First-principles data

amorphous InGaZnO₄ (a-InGaZnO₄), Zn atom (bonded to 5 O; 2.88 Å from the defect) at interstitial H (charge -1; as a hydroxyl; nearest metals Zn at 2.4 Å, Zn at 2.4 Å, Zn at 2.4 Å, Zn at 2.9 Å and Zn at 3.0 Å) / HSE06 on r2SCAN geometries (remark: such values missed their lab check; a learned potential made the glass; metals trap two of the electrons, and in HSE06 such forms are almost never as stable as charge +1; includes a lasting rearrangement of the glass) / quadrupole coupling C_Q of ⁶⁷Zn -17.3 MHz